1. TiCo2Mn (1 1 0) surface (space group Fm-3m), 4.0 Å thick: DFT (r2SCAN) (remark: doubtful) computed bandgap 0.00 eV